Simulation summary

## Nb4TiC2N3 [P-6m2]
MACE-MPA-0 (machine-learned potential) results
lowest q = 0 optical phonon frequency ν_opt (minus sign if imaginary): 71.69 cm^-1

## Zn2STe [P-4m2], -2% biaxial strain in the (001) plane
PBE results
lowest q = 0 optical phonon frequency ν_opt (minus sign if imaginary): 71.76 cm^-1

## HfVSi2 [Pmn21]
PET-OMat-S (machine-learned potential) results
lowest q = 0 optical phonon frequency ν_opt (minus sign if imaginary): 124.2 cm^-1

## rutile-type IrO2
optB88-vdW results
lowest q = 0 optical phonon frequency ν_opt (minus sign if imaginary): 158.2 cm^-1

## S [P3221], at 4.5 GPa
PBE+D3(BJ) results
lowest q = 0 optical phonon frequency ν_opt (minus sign if imaginary): 206.3 cm^-1
mean electronic dielectric constant ε∞: 10.20
static refractive index n(0) averaged over directions: 3.193
observed: S (α, orthorhombic, Fddd) at ambient pressure: refractive index 2.0377 (at 589 nm, orthorhombic)

## PbGe3 [P-4m2]
PBE results
lowest q = 0 optical phonon frequency ν_opt (minus sign if imaginary): 42.65 cm^-1

## MnCo2Pd5 [Pm]
MACE-MPA-0 (machine-learned potential) results
lowest q = 0 optical phonon frequency ν_opt (minus sign if imaginary): 65.57 cm^-1

## Ga2AlAs3 [Imm2], +2% biaxial strain in the (001) plane, other dimensions held
GFN1-xTB (tight binding) results
lowest q = 0 optical phonon frequency ν_opt (minus sign if imaginary): 64.32 cm^-1

## ZnGeN2 [R3m]
PBE results
lowest q = 0 optical phonon frequency ν_opt (minus sign if imaginary): 125.5 cm^-1

## wurtzite SiGe
GFN1-xTB (tight binding) results
lowest q = 0 optical phonon frequency ν_opt (minus sign if imaginary): 62.48 cm^-1

## HfTiO4 [I-4m2], +2.25% shear strain between [110] and [001]
PBE results
remark: doubtful: the cells may differ in a second way, such as a distortion that only some of them made, so their differences needn't come from the stated change
lowest q = 0 optical phonon frequency ν_opt (minus sign if imaginary): 84.58 cm^-1
mean electronic dielectric constant ε∞: 5.122
static refractive index n(0) averaged over directions: 2.263
observed: HfTiO4 (orthorhombic, Pbcn): refractive index 2.2 (film, at 550 nm, annealed, XPS Hf:Ti 0.38:0.62)

## SnSi3 [P-4m2], +3% biaxial strain in the (001) plane
PBE results
lowest q = 0 optical phonon frequency ν_opt (minus sign if imaginary): 102.7 cm^-1

## CoAgSn8 [C222]
PBE results
lowest q = 0 optical phonon frequency ν_opt (minus sign if imaginary): 42.76 cm^-1

## Hf2WRuN4 [Pmmm]
PET-OMat-S (machine-learned potential) results
lowest q = 0 optical phonon frequency ν_opt (minus sign if imaginary): -133.9 cm^-1

## NaLaZr2O6 [Imm2], +2% uniaxial strain along [010], other dimensions held
PBEsol results
lowest q = 0 optical phonon frequency ν_opt (minus sign if imaginary): -37.43 cm^-1
mean electronic dielectric constant ε∞: 4.835
static refractive index n(0) averaged over directions: 2.199

## Cu6SbAsS8 [Pm]
PET-OMAD-S (machine-learned potential) results
lowest q = 0 optical phonon frequency ν_opt (minus sign if imaginary): 52.57 cm^-1

## MoCo2 [Fd-3m]
EAM (force field) results
lowest q = 0 optical phonon frequency ν_opt (minus sign if imaginary): 37.11 cm^-1

## TaNbSe5 [Pm]
MACE-MPA-0 (machine-learned potential) results
lowest q = 0 optical phonon frequency ν_opt (minus sign if imaginary): -35.45 cm^-1

## NbSiC2 [P3m1]
PET-OMat-S (machine-learned potential) results
lowest q = 0 optical phonon frequency ν_opt (minus sign if imaginary): 64.40 cm^-1

## HfW [Pm-3m], +2.4% biaxial strain in the (110) plane
r2SCAN results
lowest q = 0 optical phonon frequency ν_opt (minus sign if imaginary): 145.7 cm^-1

## Cd4BeTe5 [R3m]
PET-MAD-S 1.6 (machine-learned potential) results
lowest q = 0 optical phonon frequency ν_opt (minus sign if imaginary): 18.65 cm^-1

## BaB6 [Pm-3m]
r2SCAN results
lowest q = 0 optical phonon frequency ν_opt (minus sign if imaginary): 193.0 cm^-1

## Al2TeSe [R3m]
MACE-MPA-0+D3(BJ) (machine-learned potential) results
lowest q = 0 optical phonon frequency ν_opt (minus sign if imaginary): 59.19 cm^-1

## GeSi5 [Imm2], +3% uniaxial strain along [001], other dimensions held
CHGNet 0.3.0 (machine-learned potential) results
lowest q = 0 optical phonon frequency ν_opt (minus sign if imaginary): 95.21 cm^-1

## NaBiPI [R3m], on the lattice of AgBiPI
PBEsol results
lowest q = 0 optical phonon frequency ν_opt (minus sign if imaginary): 74.05 cm^-1

## CsPbClI2 [P4/mmm]
MACE-MPA-0 (machine-learned potential) results
lowest q = 0 optical phonon frequency ν_opt (minus sign if imaginary): -34.19 cm^-1

## MgBi2SnO6 [R3]
MACE-MPA-0 (machine-learned potential) results
lowest q = 0 optical phonon frequency ν_opt (minus sign if imaginary): 74.71 cm^-1

## TaNb5CN5 [P3m1]
PET-OMAD-S (machine-learned potential) results
lowest q = 0 optical phonon frequency ν_opt (minus sign if imaginary): 80.24 cm^-1

## CaF2 [Fm-3m]
PET-MAD-S 1.6 (machine-learned potential) results
lowest q = 0 optical phonon frequency ν_opt (minus sign if imaginary): 244.7 cm^-1

## YSc2N3 [I4/mmm]
PBE results
remark: doubtful
lowest q = 0 optical phonon frequency ν_opt (minus sign if imaginary): 79.70 cm^-1

## Tl3ClBr2 [P-6m2], +1.2% biaxial strain in the (0001) plane
PBE results
lowest q = 0 optical phonon frequency ν_opt (minus sign if imaginary): 14.25 cm^-1

## SnTi2O6 [C222]
rigid-ion Morse (force field) results
lowest q = 0 optical phonon frequency ν_opt (minus sign if imaginary): 19.40 cm^-1